DFT results

| Formula | Case | Method | Remark | Result |
|---|---|---|---|---|
| otherwise hydrogen-terminated silicon (001)-(2×1) with one germanium atom in the nearest equivalent top site not bonded to the reaction site | reaction Si2H6(g) → SiH3* + SiH3* (dissociative adsorption) at the two atoms of one dimer (bare Si and bare Si), surface supercell of 2.36 nm² | r2SCAN+rVV10 | - | zero-point correction to the activation barrier (from the adsorbed state) 0.02 eV; zero-point correction to the transition-state energy (relative to the separated reactants) 0.03 eV; zero-point correction to the adsorption energy before reaction 0.02 eV; zero-point correction to the reaction energy (from the separated reactants to the product) 0.05 eV |
| otherwise H-covered Si(001)-2×1 | reaction Ge2H6(g) → Ge2H5* + H* (dissociative adsorption) at the two atoms of one dimer (bare Si and bare Si), 2.36 nm² cell | r2SCAN+rVV10 | - | zero-point correction to the activation barrier (from the adsorbed state) -0.02 eV; zero-point correction to the transition-state energy (relative to the separated reactants) -0.01 eV; zero-point correction to the adsorption energy before reaction 0.02 eV; zero-point correction to the reaction energy (from the separated reactants to the product) 0.05 eV |
| amorphous SiO2 surface bearing 4.1 OH per square nanometre | etch step (*O)SiF3 + HF(g) + NH3(g) → *OH + NH3(g) + SiF4(g) (HF breaking the last Si-O back bond, with NH3 as the proton's relay; once the site has reacted with 2 HF), bonded neighbors of one Si in the initial state: F (1.56 Å), F (1.57 Å), F (1.57 Å), O (1.60 Å), lateral cell area 1.45 nm² | r2SCAN+rVV10 | one patch of a glass that a learned potential made; one site of one small amorphous model; the surface is metastable, as it has a lower form | zero-point correction to the activation barrier (from an intermediate) -0.12 eV; zero-point correction to the transition-state energy (relative to the separated reactants) 0.16 eV; zero-point correction to the co-adsorption energy of both molecules before reaction 0.16 eV; zero-point correction to the reaction energy (from the separated reactants to the separated products) 0.08 eV |
| bare Ru(0001) surface | reaction SiH2Cl* → SiH2* + Cl* (further dissociation; following SiH2Cl2 → SiH2Cl* + Cl*; the grafted Si is bonded to three Ru of the surface), surface supercell of 1.01 nm² | r2SCAN+rVV10 | a ligand had already left the adsorbed group, unlike in the equation; the starting fragment isn't quite the equation's | zero-point correction to the activation barrier 0.03 eV; zero-point correction to the reaction energy 0.05 eV |
| clean (001) surface of germanium with 2×1 periodicity | reaction SiH2Cl2(g) → SiHCl2* + H* (dissociative adsorption) at neighbouring atoms of two dimers in one row (bare Ge and bare Ge), surface supercell of 2.56 nm² | r2SCAN+rVV10 | - | zero-point correction to the activation barrier (from the adsorbed state) -0.06 eV; zero-point correction to the transition-state energy (relative to the separated reactants) -0.05 eV; zero-point correction to the adsorption energy before reaction 0.01 eV; zero-point correction to the reaction energy (from the separated reactants to the product) 0.00 eV |
| bare WC(0001), ending in W | etch step CH3F(g) → CH2 (on 3 W) + F (on 1 W) + H (on 3 W) (CH3F breaking its C-F bond), cell area 0.88 nm² | r2SCAN+rVV10 | the saddle may be that of another motion | zero-point correction to the activation barrier (from the adsorbed state) -0.17 eV; zero-point correction to the transition-state energy (relative to the separated reactants) -0.14 eV |
| pristine MgO(100) surface | ligand transfer O* + SOCl2 → O-SOCl* + Cl*, which hands Cl to a top Mg atom (originally bonded to 5 O), cell area 1.41 nm² | r2SCAN+rVV10 | its electronic state is in doubt; the saddle may be that of another motion | zero-point correction to the activation barrier (from the adsorbed state) 0.00 eV; zero-point correction to the transition-state energy (relative to the separated reactants) -0.03 eV |
| β-Si3N4(0001) with NH2 and NH coverages of 6.0 and 6.0 nm⁻² | etch step (*N)SnF3 + HCl(g) → *NH + SnClF3(g) (HCl breaking the last Sn-N back bond; once the site has reacted with 2 HF; Sn in place of the reacting Si atom; the site also has a dative bond to *NH; the site also has a dative bond to *NH2), in-plane cell area of 1.50 nm² | r2SCAN+rVV10 | the saddle covers only a later part of the step | zero-point correction to the activation barrier (from the adsorbed state) 0.09 eV; zero-point correction to the transition-state energy (relative to the separated reactants) 0.13 eV |
| clean GaAs(001)-c(4×4)β | reaction AsH3(g) → AsH2* + H* (dissociative adsorption) at the two atoms of one dimer (bare As and bare As), the dimer is the middle one of its block, 1.28 nm² cell | r2SCAN+rVV10 | - | zero-point correction to the activation barrier (from the adsorbed state) -0.06 eV; zero-point correction to the transition-state energy (relative to the separated reactants) -0.03 eV; zero-point correction to the adsorption energy before reaction 0.03 eV |
| Ti(0001) with 3.4 Cl per nm² on its terrace | etch step *TiCl + *Cl → TiCl2(g) (the Ti is an adatom, and takes Cl from the terrace), 1.19 nm² cell | r2SCAN+rVV10 | r2SCAN+rVV10's magnetism here may be an artefact | zero-point correction to the activation barrier -0.01 eV |
| GaN (0001) face covered with adsorbed hydrogen | reaction SiH4(g) + H* → SiH3* + H2(g) (exchange with a surface group; the molecule's Si atom gives one of its own H atoms to the leaving group, and takes the surface's) at a surface Ga atom, 0.75 ML H coverage, 1.05 nm² surface cell | r2SCAN+rVV10 | the saddle covers only part of the step | zero-point correction to the activation barrier (from the adsorbed state) -0.07 eV; zero-point correction to the transition-state energy (relative to the separated reactants) -0.03 eV |
| α-phase Al2O3(0001) surface after hydroxylation, with an areal density of bridging OH of 15.3 nm⁻² | reaction O-SiMe2(NMe2)* + H2O → O-SiMe2(OH)* + HNMe2 (co-reactant's ligand exchange; following O-H* + SiMe2(NMe2)2 → O-SiMe2(NMe2)* + HNMe2; the grafted Si is bonded to one O of the surface), surface supercell of 1.37 nm² | r2SCAN+rVV10 | - | zero-point correction to the activation barrier (from the adsorbed state) -0.02 eV; zero-point correction to the transition-state energy (relative to the separated reactants) 0.07 eV; zero-point correction to the adsorption energy before reaction 0.09 eV; zero-point correction to the reaction energy (from the separated reactants to the separated products) 0.15 eV |
| clean Si(001)-2x1, one subsurface Sb just under the site | reaction Si2H6(g) → Si2H5* + H* (dissociative adsorption) at the two atoms of one dimer (bare Si and bare Si), surface supercell of 2.36 nm² | r2SCAN+rVV10 | its electronic state is in doubt | zero-point correction to the activation barrier (from the adsorbed state) -0.01 eV; zero-point correction to the transition-state energy (relative to the separated reactants) 0.01 eV; zero-point correction to the adsorption energy before reaction 0.02 eV |
| fluorinated wz-ZnO(10-10), 11.9 F nm⁻² | ligand transfer F* + SiBr4 → Br* + SiFBr3, which hands Br to a top Zn atom (originally bonded to 4 F and 1 O), cell area 1.34 nm² | r2SCAN+rVV10 | the surface is metastable, as it has a lower form | zero-point correction to the activation barrier (from the adsorbed state) 0.01 eV; zero-point correction to the transition-state energy (relative to the separated reactants) 0.01 eV; zero-point correction to the adsorption energy before reaction 0.01 eV; zero-point correction to the reaction energy (from the separated reactants to the separated products) 0.01 eV |
| H-terminated Si0.25Ge0.75(001)-(2×1) apart from the reaction site, pseudomorphically strained to Si (−3.0%) | reaction Si2H6(g) → SiH3* + SiH3* (dissociative adsorption) at the two atoms of one dimer (bare Si and bare Si), surface supercell of 2.36 nm² | r2SCAN+rVV10 | one random arrangement of the alloy | zero-point correction to the activation barrier (from the adsorbed state) 0.01 eV; zero-point correction to the transition-state energy (relative to the separated reactants) 0.03 eV; zero-point correction to the adsorption energy before reaction 0.02 eV; zero-point correction to the reaction energy (from the separated reactants to the product) 0.04 eV |
| Pt(111) whose terrace holds 0.9 Cl atoms per nm² | etch step *PtCl3 + *Cl → PtCl4(g) (the Pt is an adatom, and takes Cl from the terrace), cell area 1.07 nm² | r2SCAN+rVV10 | its electronic state is in doubt | zero-point correction to the activation barrier -0.01 eV |